Calculated properties

La3Ag2Sn4 (C2/m); DFT-r2SCAN; C46: 0.1 GPa
Co₃Ir₇ (#12); DFT-r2SCAN; C46: -0.1 GPa